DFT results

When an O atom (bonded to 1 In, 1 Ga and 1 Zn at 1.88 to 2.01 Å) in reduced-density amorphous InGaZnO₄ (ρ = 5.24 g cm⁻³) (undefected host, quenched structure no. 3) is calculated with LAK on r2SCAN geometries (remark: such values missed their lab check; a learned potential made the glass), the C_Q (e²qQ/h) of ¹⁷O is 5.36 MHz.